Li5BiO5 (C2/m, #12)
functional: r2SCAN meta-GGA
orientationally averaged effective hole mass (harmonic average): 1.167 m0

SnZrBr6 (C2/m)
functional: SCAN
remark: doubtful
orientationally averaged effective hole mass (harmonic average): 0.431 m0